Computed values

According to PBE0-D3(BJ), the gas-phase reaction ReBr5 → ReBr4 + Br has a d_reactant(Re-Br), leaving ligand of 2.449 Å, a total bond order to the leaving ligand (Wiberg-Mayer analysis) of 0.81, a relaxed force constant of the cleaved bond, before cleavage of 176 N/m, a net charge on the dissociating ligand in the undissociated reactant from Bader analysis of -0.40 e and an electronic dissociation energy to frozen fragments of 306 kJ/mol.